r²SCAN+D3(BJ) predicts that In4S4TeSe (space group Imm2) (remark: doubtful) has a hole effective mass (harmonic mean over directions) of 3.141 mₑ.

WC predicts that tetragonal Sr₄PbS₅ (space group #139) has a hole effective mass (harmonic mean over directions) of 0.228 mₑ.

MVS predicts that rhombohedral HgMg₂S₂Se (space group #160) has a hole effective mass (harmonic mean over directions) of 0.478 mₑ.

LDA gives HfGeO4 (space group Cmmm) a hole effective mass (harmonic mean over directions) of 1.622 mₑ, a G_VRH of 119.3 GPa, a Young's modulus (Voigt–Reuss–Hill average) of 307.5 GPa, a Poisson's ratio from the Hill-averaged bulk and shear moduli of 0.288 and a longitudinal wave velocity of the polycrystalline aggregate of 7.028 km/s.

r²SCAN+SOC gives tetragonal AgAl₂AsSe₂ (space group #119) a hole effective mass (harmonic mean over directions) of 0.376 mₑ.

vdW-DF3-opt1 predicts that tetragonal Sr₃ZnN₂O (space group #123) has a hole effective mass (harmonic mean over directions) of 0.643 mₑ.

PBEsol gives Ag2CdSiSe3Te (space group Cm) (remark: doubtful: the gap is so narrow that the bands may be inverted) a hole effective mass (harmonic mean over directions) of 0.785 mₑ.

r2SCAN predicts that orthorhombic MgZn₅GeO₈ (space group #71) has a hole effective mass (harmonic mean over directions) of 0.856 mₑ, a highest Gamma-point phonon wavenumber of the calculated cell of 612.9 cm-1 and a mixing enthalpy with respect to Fm-3m Mg₆GeO₈ and Fm-3m Zn₆GeO₈ of -0.541 meV/atom.